[r²SCAN] HfZn8 (space group I4/mmm): perceptual lightness L* = 84, a* = 1, b* = -1, C* (CIELAB color) = 2
[r²SCAN] Sc2GaGe (space group Amm2): perceptual lightness L* = 73, a* = -5, b* = 2, C* (CIELAB color) = 6